Simulation summary

crystal & case & method & remark & result \\
\hline
Si$_2$Cl$_6$ on 4H-SiC(0001) terminated by one H atom per surface Si atom & coverage 1.02 per nm², intact & r2SCAN+rVV10 & - & min. nonbonded d(Cl···H), Cl in adsorbate, H in surface 3.05 Å; largest Δd(Si-Si) on adsorption 0.030 Å; largest Δd(Si-Cl) on adsorption 0.002 Å \\
WCl$_6$/α-quartz SiO$_2$(0001), geminal silanol density 9.7 nm⁻² & coverage 0.70 per nm², intact & r2SCAN+rVV10 & - & min. nonbonded d(Cl···H), Cl in adsorbate, H in surface 2.91 Å; largest Δd(W-Cl) on adsorption 0.005 Å \\
Cl2 adsorbed on Si(111), with one H on each top Si atom & coverage 0.87 per nm², intact & r2SCAN+rVV10 & at best metastable, as a reacted form is lower in r2SCAN+rVV10 & min. nonbonded d(Cl···H), Cl in adsorbate, H in surface 2.14 Å; largest Δd(Cl-Cl) on adsorption 0.046 Å \\